Calculated properties

Q: What does PBEsol on r²SCAN+rVV10 geometries give for perovskite-type SrTiO₃ in which zirconium replaces 1 of the titanium atoms in 4 formula units ((001) film at 0% biaxial strain, space group P1, pseudocubic axes a ≤ b) (remark: this method missed its lab check; for one orientation of the dopants)?
A: The ε∞,aa is 5.58, the ε^∞_bb is 5.59 and the high-frequency dielectric constant along c is 5.50.